Simulation summary

According to rev-vdW-DF2//r²SCAN+rVV10, the reaction [C5HF6O2]* + Mo(CO)6 → [C5HF6O2]Mo(CO)5* + CO at a full inhibitor layer of hexafluoroacetylacetone (enol) (bound by Hhfac → C5HO2F6* + ½ H2; 2.0 per nm²) on bare tungsten(110) (1.48 nm² supercell) (remark: not checked against measurements; the top may be a constrained point on the way into the layer) has an ETS − E(separated reactants) of 0.54 eV.